| crystal | case | theory | remark | result |
|---|---|---|---|---|
| otherwise adsorbate-free GaN(10-10) surface | reaction SiH3* → SiH2* + H* (decomposition of an adsorbed fragment; the group's H moves to a surface Ga atom that is three or more bonds from its site, and its Si atom bonds to a surface N atom that is two bonds from its site) at two bonded surface atoms (Ga-H and N-SiH3), in-plane supercell area 1.32 nm² | r²SCAN+rVV10 | - | zero-point vibrational energy correction to the barrier height -0.05 eV; zero-point vibrational energy (ZPVE) correction to the reaction energy -0.02 eV |
| the second intermediate in the aqueous cleavage of the Si-Si bond of SiH3-SiH3 (a cluster model of silicon) by OH⁻ | 6 further explicit waters, etchant at 1 mol/L, associative path; at this point: with the bond broken and a new group on the center | B3LYP-D4/C-PCM | - | length of the Si–Si bond to the leaving group 4.271 Å; length of the new Si-O bond 1.659 Å; entering group–reaction centre–leaving group bond angle 41 degrees |
| silicon (Si) | Bi–Pt defect pair (Bi_Si–Pt_Si), most stable configuration of each charge state | r²SCAN | the spin is unsure | lowest eigenvalue of the elastic dipole tensor in charge state 0 (positive for lattice expansion) 1.1 eV; second-largest principal component of the elastic dipole tensor for charge state 0 (positive if the defect expands the lattice) 8.2 eV; largest principal value of the elastic dipole tensor in charge state 0 (positive for lattice expansion) 17.1 eV |
| layered hexagonal (held flat) GaN with Mg on 12.5% of the cation sites and Sn on 12.5% of the cation sites | stress-free, one quasi-random Ga36Mg6Sn6N48 cell | r²SCAN+rVV10 | not checked against measurements | ΔE relative to wurtzite 366.8 meV per formula unit |